Calculated properties

formula & system & functional & remark & a$_{iso}$ for ⁶⁹Ga [MHz] & principal value of A(⁶⁹Ga) with the smallest magnitude [MHz] & principal value of A(⁶⁹Ga) with the second-largest magnitude [MHz] & principal ⁶⁹Ga hyperfine coupling constant of largest magnitude [MHz] \\
\hline
a-GaZnO (Ga:Zn = 5:1) & Ga atom (neighbours O at 1.92, 1.94, 1.96, 2.01 and 2.02 Å; nearest metal Ga at 3.00 Å; 3.81 Å from the defect) at an O vacancy (charge +1; the missing O was bonded to 2 Ga and 1 Zn; nearest metals Ga at 1.6 Å, Ga at 1.7 Å, Zn at 2.2 Å, Ga at 2.9 Å and Ga at 3.2 Å) & LAK on r2SCAN geometries & not checked against measurements; a learned potential made the glass; the isotropic part lacks core polarization; this form is never the stable one in HSE06 & 63.0 & 59.9 & 60.7 & 68.5 \\
amorphous oxide with a metal composition of In:Ga:Zn = 1:3:2 & Ga atom (neighbours O at 1.80, 1.87 and 1.90 Å; nearest metal Zn at 2.79 Å; 1.58 Å from the defect) at an O vacancy (charge +1; the missing O was bonded to 1 Ga and 3 Zn; nearest metals Zn at 1.4 Å, Ga at 1.6 Å, Ga at 3.2 Å, Zn at 3.2 Å and Ga at 3.6 Å) & HSE06 on r2SCAN geometries & not checked against measurements; a learned potential made the glass; this method's Ga and In couplings were 30 to 70% too small in two measured radicals; the isotropic part lacks core polarization; this form is never the stable one in HSE06 & 1013 & 950 & 954 & 1137 \\
low-density amorphous InGaZnO$_{4}$ (5.53 g/cm³) & Ga atom (neighbours O at 1.84, 1.87, 1.88 and 1.90 Å; nearest metal Zn at 3.21 Å; 4.65 Å from the defect) at an O vacancy (charge +1; the missing O was bonded to 1 In, 1 Ga and 1 Zn; nearest metals Ga at 1.9 Å, In at 2.1 Å, Zn at 2.7 Å, Zn at 2.8 Å and Zn at 3.4 Å) & r²SCAN & not checked against measurements; a learned potential made the glass; it may ionize in a larger cell; this method's Ga and In couplings were 30 to 70% too small in two measured radicals; the isotropic part lacks core polarization; this form is never the stable one in HSE06 & 85.8 & 83.7 & 83.9 & 89.8 \\
amorphous oxide with a metal composition of In:Ga:Zn = 1:4:1 & Ga atom (neighbours O at 1.84, 1.84, 1.89 and 2.08 Å; nearest metal Ga at 2.89 Å; 2.14 Å from the defect) at an O vacancy (charge +1; the missing O was bonded to 1 In, 1 Ga and 1 Zn; nearest metals In at 2.0 Å, Ga at 2.1 Å, Zn at 2.2 Å, Ga at 3.3 Å and Ga at 3.7 Å) & LAK on r2SCAN geometries & not checked against measurements; a learned potential made the glass; the isotropic part lacks core polarization; this form is never the stable one in HSE06 & 141 & 128 & 129 & 166 \\
a-GaZnO (Ga:Zn = 2:1) & Ga atom (neighbours O at 1.81, 1.85, 1.88 and 1.94 Å; nearest metal Ga at 2.79 Å; 4.61 Å from the defect) at an O vacancy holding one H (charge 0; as H on metal; the missing O was bonded to 2 Ga and 1 Zn; nearest metals Zn at 1.9 Å, Ga at 2.0 Å, Ga at 2.5 Å, Ga at 2.7 Å and Ga at 3.2 Å) & LAK on r2SCAN geometries & not checked against measurements; a learned potential made the glass; the isotropic part lacks core polarization; this form is never the stable one in HSE06 & 18.3 & 17.2 & 18.2 & 19.4 \\
am-Ga$_{2}$O$_{3}$ & Ga atom (neighbours O at 1.87, 1.90 and 1.90 Å; H at 1.72 Å; nearest metal Ga at 2.89 Å; 1.57 Å from the defect) at an O vacancy holding one H (charge 0; as H on metal; the missing O was bonded to 3 Ga; nearest metals Ga at 1.6 Å, Ga at 2.0 Å, Ga at 2.1 Å, Ga at 3.3 Å and Ga at 3.4 Å) & r²SCAN & not checked against measurements; a learned potential made the glass; this method's Ga and In couplings were 30 to 70% too small in two measured radicals; the isotropic part lacks core polarization; this form is never the stable one in HSE06 & 597 & 568 & 570 & 653 \\
a-InGaO (In:Ga = 1:5) & Ga atom (neighbours O at 1.87, 1.88 and 1.88 Å; nearest metal Ga at 3.12 Å; 1.55 Å from the defect) with the most spin in its sphere at an O vacancy (charge +1; the missing O was bonded to 3 Ga; nearest metals Ga at 1.5 Å, Ga at 2.4 Å, Ga at 2.7 Å, Ga at 2.8 Å and Ga at 3.1 Å) & HSE06 on r2SCAN geometries & not checked against measurements; a learned potential made the glass; it may ionize in a larger cell; this method's Ga and In couplings were 30 to 70% too small in two measured radicals; the isotropic part lacks core polarization; this form is never the stable one in HSE06 & 3647 & 3583 & 3584 & 3775 \\
amorphous In-Ga-Zn oxide (In:Ga:Zn = 1:2:1) & Ga atom (neighbours O at 1.86, 1.91, 1.91, 2.03 and 2.20 Å; nearest metal Zn at 2.87 Å; 2.96 Å from the defect) at interstitial H (charge 0; as H on metal; nearest metals Zn at 1.9 Å, Ga at 2.7 Å, Ga at 3.0 Å, Ga at 3.2 Å and Zn at 3.4 Å) & r²SCAN & a learned potential made the glass; the structure isn't a minimum in HSE06; this method's Ga and In couplings were 30 to 70% too small in two measured radicals; the isotropic part lacks core polarization; this form is never the stable one in HSE06 & -24.5 & -23.4 & -24.6 & -25.4 \\
a-GaZnO (Ga:Zn = 1:1) & Ga atom (neighbours O at 1.75, 1.83 and 1.83 Å; nearest metal Zn at 2.66 Å; 2.08 Å from the defect) at an O vacancy holding one H (charge 0; as H on metal; the missing O was bonded to 2 Ga and 2 Zn; nearest metals Zn at 1.9 Å, Ga at 2.1 Å, Ga at 2.1 Å, Zn at 2.3 Å and Zn at 3.2 Å) & HSE06 on r2SCAN geometries & not checked against measurements; a learned potential made the glass; this method's Ga and In couplings were 30 to 70% too small in two measured radicals; the isotropic part lacks core polarization; this form is never the stable one in HSE06 & 438 & 382 & 383 & 551 \\
amorphous Ga-Zn oxide (Ga:Zn = 1:2) & Ga atom (neighbours O at 1.79, 1.83 and 1.84 Å; nearest metal Ga at 2.88 Å; 1.75 Å from the defect) at an O vacancy (charge +1; the missing O was bonded to 2 Ga and 1 Zn; nearest metals Ga at 1.7 Å, Ga at 1.7 Å, Zn at 2.2 Å, Zn at 2.7 Å and Zn at 3.6 Å) & HSE06 on r2SCAN geometries & not checked against measurements; a learned potential made the glass; this method's Ga and In couplings were 30 to 70% too small in two measured radicals; the isotropic part lacks core polarization; this form is never the stable one in HSE06 & 380 & 332 & 334 & 475 \\
amorphous oxide with a metal composition of In:Ga:Zn = 2:1:1 & Ga atom (neighbours O at 1.85, 1.89, 2.01 and 2.16 Å; nearest metal In at 3.00 Å; 1.78 Å from the defect) with the most spin in its sphere at an O vacancy (charge +1; the missing O was bonded to 1 In, 1 Ga and 1 Zn; nearest metals Ga at 1.8 Å, In at 2.3 Å, Zn at 2.6 Å, Ga at 3.4 Å and Zn at 3.5 Å) & LAK on r2SCAN geometries & not checked against measurements; a learned potential made the glass; it may ionize in a larger cell; the isotropic part lacks core polarization; this form is never the stable one in HSE06 & 1888 & 1830 & 1834 & 2001 \\
amorphous In-Ga-Zn oxide (In:Ga:Zn = 1:3:6) & Ga atom (neighbours O at 1.82, 1.83, 1.87 and 1.87 Å; nearest metal Ga at 2.95 Å; 2.91 Å from the defect) at interstitial H (charge 0; as H on metal; nearest metals Zn at 1.8 Å, Zn at 1.8 Å, Ga at 2.9 Å, Ga at 2.9 Å and Zn at 3.2 Å) & r²SCAN & a learned potential made the glass; the structure isn't a minimum in HSE06; this method's Ga and In couplings were 30 to 70% too small in two measured radicals; the isotropic part lacks core polarization; this form is never the stable one in HSE06 & -19.8 & -19.5 & -19.6 & -20.2 \\
a-InGaO (In:Ga = 1:1) & Ga atom (neighbours O at 1.84, 1.88, 1.88 and 1.90 Å; nearest metal Ga at 3.07 Å; 4.72 Å from the defect) at an O vacancy (charge +1; the missing O was bonded to 3 Ga; nearest metals Ga at 1.8 Å, Ga at 2.5 Å, Ga at 2.7 Å, In at 3.0 Å and Ga at 3.3 Å) & LAK on r2SCAN geometries & not checked against measurements; a learned potential made the glass; it may ionize in a larger cell; the isotropic part lacks core polarization; this form is never the stable one in HSE06 & 149 & 146 & 146 & 157 \\
amorphous In-Ga-Zn oxide (In:Ga:Zn = 2:3:1) & Ga atom (neighbours O at 1.80, 1.86, 1.89, 1.90 and 2.17 Å; nearest metal Zn at 2.84 Å; 2.58 Å from the defect) at interstitial H (charge 0; as H on metal; nearest metals Zn at 1.8 Å, Ga at 2.6 Å, Ga at 2.7 Å, Ga at 2.9 Å and Zn at 3.1 Å) & LAK on r2SCAN geometries & a learned potential made the glass; the isotropic part lacks core polarization; this form is never the stable one in HSE06 & -30.7 & -29.7 & -31.2 & -31.4 \\
amorphous oxide with a metal composition of In:Ga:Zn = 1:1:4 & Ga atom (neighbours O at 1.85, 1.86 and 1.88 Å; nearest metal Zn at 2.87 Å; 1.78 Å from the defect) with the most spin in its sphere at an O vacancy (charge +1; the missing O was bonded to 1 In, 1 Ga and 2 Zn; nearest metals Ga at 1.8 Å, Zn at 2.0 Å, In at 2.5 Å, Zn at 2.6 Å and Ga at 3.2 Å) & r²SCAN & not checked against measurements; a learned potential made the glass; this method's Ga and In couplings were 30 to 70% too small in two measured radicals; the isotropic part lacks core polarization; this form is never the stable one in HSE06 & 1461 & 1398 & 1400 & 1586 \\
amorphous oxide with a metal composition of In:Ga:Zn = 2:2:1 & Ga atom (neighbours O at 1.80, 1.91, 2.02, 2.03 and 2.04 Å; nearest metal Ga at 2.82 Å; 3.0 Å from the defect) at interstitial H (charge 0; as H on metal; nearest metals Zn at 2.0 Å, Zn at 2.1 Å, Ga at 2.8 Å, Zn at 2.9 Å and Ga at 3.0 Å) & HSE06 on r2SCAN geometries & a learned potential made the glass; this method's Ga and In couplings were 30 to 70% too small in two measured radicals; the isotropic part lacks core polarization; this form is never the stable one in HSE06 & -21.2 & -20.1 & -21.4 & -22.0 \\